non-crystalline SiO2 carrying 4.1 OH per nm² of surface, C atom (in C12H33HfN4; bonded to 3 H and N; C-N 1.44 Å; one of 3 alike) of reacted Hf(NEtMe)4 (turned into C12H33HfN4 (with H from the slab, on O)), at a coverage of 0.69/nm² by r²SCAN ΔSCF on r²SCAN+rVV10 geometries (remark: not checked against measurements; one small patch, and a learned potential made the glass; the surface is metastable, as it has a lower form; other products may be lower) → C 1s core-level shift (CLS) vs. C bonded to 3 H and N in gas-phase TEMAH, averaged over 4 such atoms -0.77 eV, initial-state part of the C 1s shift relative to C bonded to 3 H and N in gaseous Hf(NEtMe)4, a mean over 4 such atoms -0.10 eV, C 1s CLS final-state contribution (ref. C bonded to 3 H and N, gaseous Hf(NEtMe)4, mean over 4 such atoms) -0.67 eV